Simulation summary

* Al3BP4 [P-43m, No. 215]: MACE-MPA-0 (machine-learned potential) energy of mixing from AlP and BP in the F-43m structure 164.2 meV/atom